{"compound": "RuCoNiAl3", "space_group": "P3m1", "system": "Pd substituting for Ru, 25% Pd", "method": "LDA", "N(E) within ~0.4 eV of EF [states/eV per atom]": 0.489}
{"compound": "zinc-blende AlN", "system": "(110) face, slab thickness = 4.6 Å", "method": "GGA-PBEsol", "VBM depth below vacuum [eV]": 5.2, "experimental value": "AlN (P63mc): ionisation energy 9.5 eV (air-exposed epitaxial film, unchanged after sputter and anneal, synchrotron ARUPS)"}